Calculated properties

transition-state theory on ωB97M-V//r²SCAN+rVV10 predicts that the reaction O-H* + Hf(MeCp)2Me(OMe) → O-Hf(MeCp)2Me* + MeOH (Hf(MeCp)2Me(OMe) = methoxo(methyl)bis(methylcyclopentadienyl)hafnium) at a full inhibitor layer of bis(dimethylamino)dimethylsilane (bound by SiMe2(NMe2)2 + H* → SiC4H12N* + C2H7N; 1.7 per nm²), less one molecule per cell, on amorphous HfO2 with 6.7 OH per 100 Å² of surface (1.19 nm² surface unit cell, gas-phase pressure of 10 Pa) (remark: not checked against measurements; a spectator ligand has slipped on or left its metal; one patch of a glass that a learned potential made; with estimated vibrations) has a common logarithm of the rate coefficient for the reverse process (per second) at 250 °C of 10.2.
DD-r²SCAN gives W on Ga's site in InGaZnO4 in P2/m (with its cations ordered, in its lowest form at each charge) (remark: the supercell may bias an open shell's anisotropy; not checked against measurements) a lowest principal value of the defect elastic dipole, q = +2, Fermi energy at the valence-band maximum (expansion positive) of 7.1 eV, a middle principal elastic dipole moment at charge +2, Fermi level at VBM (sign convention: positive expands the crystal) of 8.4 eV and a largest principal elastic dipole component, q = +2, Fermi level referenced to and set at the VBM (positive sign for lattice dilation) of 18.4 eV.
DD-r²SCAN gives the carbon–hydrogen complex (C_As–H_i) in B3 AlAs (lowest-energy structure taken separately for each charge) (remark: not checked against measurements) a lowest principal value of the defect elastic dipole, q = -2, Fermi energy at the valence-band maximum (expansion positive) of -12.4 eV, a middle principal elastic dipole moment at charge -2, Fermi level at VBM (sign convention: positive expands the crystal) of -12.0 eV and a largest principal elastic dipole component, q = -2, Fermi level referenced to and set at the VBM (positive sign for lattice dilation) of -11.0 eV.
optB88-vdW//rev-vdW-DF2 predicts that the reaction Ir(EtCp)(chd)* → Ir(chd)* + (EtCp)* on Ir(111) precovered with 1.2 (EtCp) per nm² (1.61 nm² cell, chd: 1,3-cyclohexadiene) (remark: the same calculation in rev-vdW-DF2 missed its lab check on clean surfaces' barriers; DFT didn't follow the whole path; the saddle is mainly another motion than the bond's breaking) has an ETS − EIS, with the adsorbed reactant as initial state of 0.81 eV.
scalar-relativistic CCSD(T) gives an isolated pair of neutral He and Pb atoms (lowest electronic state found, head-on collision, by centre-of-mass energy) (remark: not checked against measurements; lacks spin-orbit coupling, which matters here) a closest-approach distance at 1 eV of 1.832 angstrom, a closest-approach distance at 3 eV of 1.552 angstrom, a closest-approach distance at 10 eV of 1.248 angstrom, a closest-approach distance at 30 eV of 0.984 angstrom and a closest-approach distance at 100 eV of 0.709 angstrom.
r²SCAN+rVV10//PBE0-D3(BJ) predicts that the gas-phase reaction Al(C2H5)2Cl → AlH(C2H5)Cl + C2H4 (remark: the same calculation in ωB97M-V missed its lab check) has a molar enthalpy of reaction at 298 K of 132.8 kJ/mol.
r²SCAN+rVV10//rev-vdW-DF2 gives splitting of chemisorbed SiClN(CH3)2 into adsorbed SiN(CH3)2 and a chlorine adatom on Si-terminated NbSi2(10-12) (remark: the same calculation in rev-vdW-DF2 missed its lab check) an ETS − EIS, with the adsorbed reactant as initial state of 0.85 eV.
PBEsol gives AlN:Sc (8.33 cat%), layered hexagonal structure with the layers fixed flat (in-plane lattice fixed to that of wurtzite (0001) at +2% biaxial strain, one Al44Sc4N48 special quasirandom structure) (remark: not checked against measurements) an energy difference from the wurtzite film, E − E_film(wurtzite) of 199.0 meV per formula unit.